Computed values

Cs2CaCd2S4 in C2/m by MACE-MPA-0 (machine-learned potential) → formation energy per atom -1.2 eV atom⁻¹
tetragonal ZrPd2Zn3 in P4mm, tetragonal by HSE06 hybrid DFT → formation energy per atom -0.5 eV atom⁻¹